When Ti₃GaN (100) (P4/mbm) (14.1 Å slab) is calculated with LDA, the work function Φ is 2.69 eV.